## Si(100) 2×1 with both atoms of every dimer bearing one H, etch step H2O2(g) → H2O (near the surface, with no covalent bond to it) + O (on the site's own Si and its neighbour Ge), with the surface's Si-Ge (the named bond) parted (the first reaction of H2O2 near the Si-Ge dimer bond of (*Ge)2(*GeH)SiH; Ge in place of three of the site's Si neighbours), 1.18 nm² surface cell
rev-vdW-DF2//r2SCAN+rVV10 results
remark: r2SCAN+rVV10 missed its lab check on barriers; another bond may react more easily
activation barrier relative to the adsorbed state: 0.51 eV
TS energy relative to separated reactants: 0.30 eV
reverse barrier: 4.76 eV
overall activation energy, taken as the largest climb from any state to a later one: 0.51 eV

## methylated a-SiO2 representing SiOCH, with surface densities of 2.8 nm⁻² for Si-CH3 and 1.4 nm⁻² for OH, reaction OH* + iPrOH → OiPr* + H2O (iPrOH = isopropanol), 1.45 nm² supercell
HSE06-D3(BJ)//r2SCAN+rVV10 results
remark: r2SCAN+rVV10 missed its lab check on barriers; one patch of a glass that a learned potential made; the slab may have a lower form
activation energy from the adsorbed state: 1.42 eV
TS energy relative to separated reactants: 0.58 eV

## amorphous HfO2 with 6.7 OH per nm², reaction C4H12NOSi* + H2O → C4H13NOSi + OH* at a full inhibitor layer of bis(dimethylamino)dimethylsilane (bound by SiMe2(NMe2)2 + H* → SiC4H12N* + C2H7N; 1.7 per nm²), 1.19 nm² cell
optB88-vdW//r2SCAN+rVV10 results
remark: r2SCAN+rVV10 missed its lab check on layers' densities and losses; one patch of a glass that a learned potential made
activation energy from the adsorbed state: 0.54 eV
TS energy relative to separated reactants: -0.10 eV
ΔE_rxn (separated reactants → adsorbed products): -0.12 eV
reaction energy including product desorption, relative to the separated reactants: 1.13 eV
product desorption energy: 1.25 eV

## OH-terminated amorphous Ta2O5 (4.7 OH nm⁻²), reaction aniline → NHPh* + H* (by N-H scission), 1.27 nm² supercell
r2SCAN+rVV10 results
remark: this method missed its lab check on barriers; one patch of a glass that a learned potential made; the slab has a lower form
activation energy from the adsorbed state: 1.39 eV
TS energy relative to separated reactants: -0.10 eV

## bare Cu(111), reaction SiH2Cl2 → SiH2Cl* + Cl* (dissociative adsorption), 0.88 nm² cell
RPBE//r2SCAN+rVV10 results
remark: r2SCAN+rVV10 missed its lab check on barriers
activation barrier relative to the adsorbed state: 0.54 eV
transition state energy with respect to the isolated reactants: 1.12 eV
reverse barrier: 0.75 eV
overall reaction barrier, maximum energy rise from any state to a subsequent state: 1.12 eV

## Ge(111) with a monolayer of H (one on each outermost Ge atom), etch step (*Ge)GeF3 + HF(g) → *GeH + GeF4(g) (HF breaking the last Ge-Ge back bond; once the site has reacted with 2 HF), 1.25 nm² surface cell
HSE06-D3(BJ)//r2SCAN+rVV10 results
remark: r2SCAN+rVV10 missed its lab check on barriers; a barrierless path may exist; other bonds change too
activation barrier relative to the adsorbed reactants: 2.25 eV
barrier height relative to the separated reactants: 1.90 eV

## OH/H-terminated Si0.5Ge0.5(100) (OH on Si and H on Ge in each dimer, alternating sides of the row), etch step (*Ge)(*GeH)(*Si)Si(OH) + HF(g) → (*Ge)(*Si)SiF(OH) + *GeH2 (HF breaking the Si-Ge dimer bond), scission of the 2.46 Å bond at the Si center initially coordinated by one O (1.66 Å), one Si (2.36 Å) and two Ge (2.40, 2.46 Å), 1.22 nm² cell
RPBE//r2SCAN+rVV10 results
remark: r2SCAN+rVV10 missed its lab check on barriers; one random arrangement of the alloy
activation barrier relative to the adsorbed reactants: 1.62 eV
barrier height relative to the separated reactants: 1.27 eV
reverse barrier: 2.15 eV

## fluorinated hexagonal wurtzite (P6_3mc) ZnO(10-10) with 11.9 F/nm², ligand transfer F* + SiBr4 → Br* + SiFBr3, which hands Br to a top Zn atom (originally bonded to 4 F and 1 O), 1.34 nm² surface cell
ωB97M-V//r2SCAN+rVV10 results
remark: r2SCAN+rVV10 missed its lab check on barriers; the surface is metastable, as it has a lower form
activation barrier relative to the adsorbed state: 0.42 eV
TS energy relative to separated reactants: -0.17 eV
reverse activation barrier relative to the adsorbed products: 1.62 eV
maximum energy climb along the path through desorption, from any state to a later one: 0.55 eV